DFT results

Compound  Case  Functional  Remark  Result
O vacancy with added NH near the interface of amorphous HfO2 on amorphous In2O3  1.0 Å deep in a-HfO2, measured from interface 1  HISS  one site in one model; a lower structure may be missing; the passivant doesn't stay bonded at the defect; its depth differs with its charge; not checked against measurements  binding energy with respect to a gas-phase NH radical (positive when bound) for EF at the valence band edge of amorphous In2O3 6.25 eV; energy required to remove the bound NH as a free radical with the electron chemical potential at mid-gap of amorphous In2O3 3.29 eV
an O vacancy with added NH near the interface of amorphous SiO2 on amorphous InGaZnO4  1.3 Å into the amorphous InGaZnO4 from interface 1  HISS  one site in one model; includes a wider rearrangement of the stack; not checked against measurements  binding energy (positive if bound) relative to a free NH radical, charge +1 before and after 3.93 eV
O vacancy with added NH near the interface of amorphous Al2O3 on amorphous InGaZnO4  0.6 Å deep in a-Al2O3, measured from interface 1  HSE06  one site in one model; the passivant doesn't stay bonded at the defect; not checked against measurements  binding energy (positive if bound) relative to a free NH radical, charge 0 before and after 7.02 eV